Co₃Fe in P4/mmm
functional: PBEsol
length of lattice vector a: 2.453 Å
cell length c: 7.028 Å
calculated density: 9.138 g cm⁻³
nearest-neighbor distance averaged over all atoms: 2.441 Å

Sn₂ZrBa₃O₉ in Pmm2, in the unit cell of Ba₃ZrTi₂O₉
functional: PBEsol
average electron effective mass: 0.29 m_0

CuAuHf₄ in C2/m, -2% equibiaxial strain in (001)
functional: MACE-MPA-0 (machine-learned potential)
elastic strain energy: 11.16 meV atom⁻¹
average in-plane stress (tensile positive): -4.545 GPa

MoTe₄Br in P-1, pressure: 2 GPa
functional: r2SCAN+rVV10
theoretical direct gap Eg,dir: 0.928 eV